hydroxylated monoclinic HfO2(-111), with 2.3 terminal OH and 2.3 bridging OH per nm², surface Hf atom (bonded to 6 O, and to F of the adsorbate; 1.8 Å below the adsorbate-free surface's top heavy atom) beside intact adsorbed CH3F, coverage 0.76 per nm²; PBEsol ΔSCF on r2SCAN+rVV10 geometries (remark: its lab check passed, but had no case like this; its calibration, in a metal, may not carry over; less sure for a transition metal in a compound); Hf 4f7/2 binding energy (referenced to the vacuum level of the adsorbate-free surface, calibrated to one measured line): 21.23 eV